Task: estimate the rev-vdW-DF2 result for the band of the O-H stretch of hydrogen-bonded OH bonded to Si (the lower in wavenumber of 2 such; one mode per cell) at the reacting site after the step Ru(chd)(CO)3 → Ru(chd)(CO)2* + CO (chd = 1,3-cyclohexadiene) on OH-terminated α-cristobalite SiO<sub>2</sub>(101) with 4.9 single Si-OH groups per nm² (cell covering 1.6 square nanometres) (remark: such values missed their lab check in r2SCAN+rVV10; the product may have lower forms).
Answer: harmonic wavenumber 3541 cm-1